Simulation summary

[ωB97M-V//r2SCAN+rVV10] β-Si₃N₄(0001) surface with OH and NH densities of 6.0 and 6.0 nm⁻², respectively, dicarbonyl(cyclopentadienyl)(ethyl)ruthenium adsorbed, 1.50 nm² supercell (remark: not checked against measurements; the slab has a lower form): molecular adsorption energy, E(surface + molecule) − E(surface) − E(molecule) = -0.75 eV
[optB88-vdW//r2SCAN+rVV10] clean W(110), tetrakis(tert-butoxo)hafnium adsorbed on a full inhibitor layer of ethanol (bound by EtOH → C2H5O* + ½ H2; 6.7 per nm²), 1.48 nm² supercell (remark: not checked against measurements): molecular adsorption energy, E(surface + molecule) − E(surface) − E(molecule) = -1.11 eV